Calculated properties

Within DFT (PBEsol), Ba2HfGeO6 [P4/mmm, no. 123] is found to have a volume per atom of 13 Å^3/atom. Ge2Si2C [Imm2, no. 44] (-2.4% (100) biaxial strain) was studied in r2SCAN meta-GGA, where its calculated electronic band gap equals 0.0 eV. Within r2SCAN meta-GGA, Zr2Fe2GeSb [I-42d, no. 122] is found to have an enthalpy of formation of -0.4 eV/atom. Ga7AlAs2Sb6 [Pm] was studied in TPSS (remark: doubtful: it includes the strain energy of another functional's geometry), where its enthalpy of formation equals -0.2 eV/atom. Nb3Mo13 [Amm2, no. 38] (-0.8% (001) biaxial strain) was studied in DFT (PBEsol), where its volume per atom equals 16 Å^3/atom. Within HSE06 hybrid DFT, B6P2AsSb3 [P3m1, no. 156] is found to have a calculated direct band gap of 1.177 eV and a directionally averaged hole effective mass (harmonic mean) of 0.296 m_0. Within r2SCAN meta-GGA, FeCo5Al4 [P4/mmm, no. 123] is found to have a volume per atom of 11 Å^3/atom. Sn2CdO2I2 [C2/m, no. 12] was studied in rVV10 (remark: without LO-TO splitting), where its highest phonon wavenumber at q = 0 (without LO–TO splitting) equals 404 cm^-1. Sc3In3TiSe8 [R-3m, no. 166] was studied in r2SCAN meta-GGA, where its bulk modulus equals 38 GPa. CuRh5Al9 [R3] (at 6 GPa) was studied in MACE-MPA-0 (machine-learned potential), where its volume per atom equals 15 Å^3/atom. BeZn2Se2Te [P3m1, no. 156] (+0.75% (10-10) biaxial strain) was studied in GLLB-SC, where its effective mass of electrons equals 0.14 m_0. C5H12Cl2N4OZn [P-1, no. 2] (at 3 GPa) was studied in rVV10 (remark: doubtful: two programs disagree under rVV10), where its directionally averaged hole effective mass (harmonic mean) equals 3.910 m_0. CsGaCdCl6 [P312, no. 149] was studied in r2SCAN meta-GGA, where its bulk modulus equals 19 GPa. BaBiTe2F [C2/m, no. 12] was studied in HSE06+D3(BJ), where its calculated electronic band gap equals 1.0 eV. FeTi2Si2 [Immm, no. 71] was studied in PET-OMat-S (machine-learned potential) (remark: without LO-TO splitting), where its highest phonon wavenumber at q = 0 (without LO–TO splitting) equals 475 cm^-1. Mn2SiGe [P21, no. 4] was studied in HSEsol, where its maximum atom-resolved spin moment equals 2.750 μB.